DFT results

Crystal, Space group, System, Functional, Remark, Electronic DOS in a window of about ±0.2 eV centered on the Fermi energy [states/eV per atom]
Y5RuCu4(110), "P4/mmm, No. 123", slab thickness = 4.8 Å, DFT (PBEsol), doubtful, 0.836
Y2Ga2Se(11-20), "R-3m, No. 166", slab thickness = 8.2 Å, WC, -, 0.543